Computed values

Formula & Space group & Functional & Result \\
\hline
ordered Ta₄CoSi₀.₅Ge₀.₅ & P422, tetragonal & PBEsol & volume 16 A^3/atom \\
Al₂GeS & I4̄2d, tetragonal & HSE06 & calculated smallest direct gap 2.129 eV; m_h* (harmonic average over directions) 0.537 m_e \\